- Ta2W2Mo (space group I4mm, No. 107), under uniaxial strain of +3% in the [100] direction, other dimensions fixed: DFT (r2SCAN) computed electronic band gap 0.00 eV
- HfZrS2Se2 (space group Cm, No. 8), +1% axial strain in the [010] direction: HSE06+D3 computed electronic band gap 1.34 eV
- Ca2MgNAs (space group P4/mmm, No. 123): DFT (LDA) computed electronic band gap 0.00 eV
- CaIn2SnO6 (space group R3, No. 146), +0.75% (10-10) biaxial strain: hybrid DFT (HSE06) computed electronic band gap 3.29 eV
- PbZn4SSe4 (space group I-4m2): DFT (LDA) (remark: doubtful: the result may owe much to the strain of another method's geometry) computed electronic band gap 0.94 eV
- HgAlSBr (space group Cm): DFT (PBEsol) computed electronic band gap 1.59 eV
- BaPdO3 (space group P63mc, No. 186), +2.4% axial strain in the [11-20] direction: PBEsol+DMFT computed electronic band gap 2.65 eV
- KLiO (space group Cmce, No. 64), sheared by +0.75% between the [100] and [010] axes: DFT (LDA) computed electronic band gap 2.97 eV
- TiAl3-type VPt3, +1% (100) biaxial strain: DFT (LDA) computed electronic band gap 0.00 eV
- trigonal barium disilicide (space group P-3m1, No. 164), at 4 GPa: hybrid DFT (HSE06) computed electronic band gap 0.00 eV [expt.: BaSi2 (orthorhombic) at ambient pressure: band gap = 1.3 eV (polycrystal, resistivity vs temperature)]
- CdHg3TeSSe2 (space group Amm2, No. 38): DFT (LDA) computed electronic band gap 0.00 eV
- KTaO3 (space group Cmmm): DSH computed electronic band gap 4.48 eV [expt.: KTaO3 (perovskite): band gap = 3.5 eV (indirect)]